Simulation summary

| formula | space group | system | functional | remark | result |
|---|---|---|---|---|---|
| Ag2PO4 | Fddd | - | r2SCAN meta-GGA | doubtful: it relaxed to a cell whose proportions differ from the given one's by over 8%; without LO-TO splitting | ω_max(Γ) 974 cm^-1 |
| BaAg₂BiP | P4/nmm | Au_Ag (4-fold site), 1 in 16 | DFT (PBEsol) | - | density of states within about 0.4 eV of the Fermi energy 0.258 states/eV per atom |
| YSc₃Al₂N₆ | P3̄m1 | V_N (q = 0) (next to 3 Al and 3 Y), 48-atom cell | r2SCAN meta-GGA | - | mean outward relaxation of the nearest neighbours around the defect 0.066 angstrom; max. displacement of host atoms 0.099 angstrom |
| trilead tetraoxide | P4₂/mbc | P_O (site 1 of 2), 1 in 16 | DFT-LDA | - | total spin moment per cell 1 Bohr magnetons; highest spin magnetic moment among all atomic sites 0.525 Bohr magnetons |